Computed values

tetragonal Cs2PdI4 in P4/mmm | DD-r2SCANH with spin-orbit coupling | DD-r2SCANH minimum direct gap minus fundamental gap: 0.34 eV
monoclinic LaCuS2 in P21/c | DD-r2SCANH with spin-orbit coupling | DD-r2SCANH minimum direct gap minus fundamental gap: 0.00 eV